AM05 run on Mg2AgInS4 in Cm, (010)-oriented surface, slab thickness = 4.1 Å (remark: doubtful: it includes the strain energy of another functional's geometry) finished: surface energy per unit area = 0.4 J/m²